DFT results

At the r²SCAN + Landauer transport level, Co at the Σ11 (332)[1-10] STGB in fcc Cu (substituting for Cu, 3.34 solute atoms per nm²) (remark: this method missed its lab check on pure metals' clean boundaries; the solute hardly binds there; the solute's site lies off the boundary plane; what a magnetic solute adds depends strongly on the functional; may not be converged) shows a specific resistance, ↑ spin channel only of 0.381 fΩ m² and a spin-down channel area-specific resistance of 0.773 fΩ m². At the r²SCAN + Landauer transport level, the hcp Ti(0001) / bcc Mo(110) junction (the lowest in energy of 3 small samples, listed from the bottom up, matched at 14:15 surface cells, strained by up to 0.7%, close-packed rows parallel, with about 25% of the atoms exchanged at random between the two interfacial planes) (remark: this method missed its lab check on sharp joins of pure metals; the mixing is imposed, and needn't be stable; may not be converged) shows a specific resistance, ↑ spin channel only of 4.52 fΩ m² and a spin-down channel area-specific resistance of 4.58 fΩ m².